With r2SCAN+rVV10, we obtain for Ag8Os13Te26 (C2/m) an average volume per atom of 22.2 Å³/atom.

With HSE06+D3, we obtain for Al4P6S18 (C2, no. 5) an average volume per atom of 19.5 Å³/atom.

With r2SCAN+rVV10, we obtain for the (102) surface of CsAlSb4 (Pnma) (remark: perhaps lowered by a distortion) a surface energy per unit area of 0.57 J/m^2.

Calculations on the PtNiCo2 (001) surface (Cmcm, no. 63) with r²SCAN yield a surface energy per unit area of 2.06 J/m^2.